P6₃/mmc PdTe(101̄0)/R3̄m CdCN₂(011̄2) stack by r2SCAN+rVV10 => shortest distance across 3.00 Å, interface dipole -0.01 eV
Pm-3m MgAg(110) on Amm2 BaTiO3(010) by r2SCAN+rVV10 => shortest distance across 1.97 Å, interface dipole 0.58 eV
P-62m Pd2Si(10-10) on P42/ncm AuI(001) by r2SCAN+rVV10 => shortest distance across 2.77 Å, interface dipole 0.53 eV
P6₃/mmc Zr₃Al₃C₅(0001)/Cmc2₁ SrBi₂Ta₂O₉(100) stack by r2SCAN+rVV10 => shortest distance across 1.76 Å, interface dipole -1.91 eV
P4/mmm FePt(101)/Pnnm FeSe₂(010) stack by r2SCAN+rVV10 => shortest distance across 2.36 Å, interface dipole 0.00 eV
Fm3̄m Co₂MnAl(100)/I4̄2m Cu₂ZnGeSe₄(001) stack by r2SCAN+rVV10 => shortest distance across 2.38 Å, interface dipole -0.41 eV
Fddd TiSi₂(010)/R3m InGaZnO₄(112̄0) stack by r2SCAN+rVV10 => shortest distance across 1.64 Å, interface dipole 0.00 eV
Pm3̄m ZrRu(100)/Cmcm La₃TaO₇(110) stack by r2SCAN+rVV10 => shortest distance across 2.00 Å, interface dipole 2.77 eV
P6/mmm YSi₂(101̄0)/I4₁/amd ZrSiO₄(100) stack by r2SCAN+rVV10 => shortest distance across 1.83 Å, interface dipole 0.66 eV
P-6m2 NbN(10-10) on Pnnm In4Se3(010) by r2SCAN+rVV10 => shortest distance across 2.61 Å, interface dipole 0.53 eV
Fm3̄m VN(100)/Pnnm OsP₂(101) stack by r2SCAN+rVV10 => shortest distance across 2.43 Å, interface dipole -1.52 eV
Pm3̄m HoTl(110)/F4̄3m InAs(110) stack by r2SCAN+rVV10 => shortest distance across 2.78 Å, interface dipole -0.54 eV